Simulation summary

When the Ga_Si–In_Si center in Si (charge -1, spin 1/2, about C3v symmetry, nucleus: Si with 4 Si at 2.35 to 2.36 Å, 5.78 Å from the atom with the most spin, mean of 3 alike) is calculated with DD-PBE0 on HSE06 geometries (remark: the isotropic part lacks core polarization), the ²⁹Si Fermi contact term is -11.7 MHz and the axial component b of the ²⁹Si hyperfine tensor (A∥ = a + 2b) is -1.91 MHz.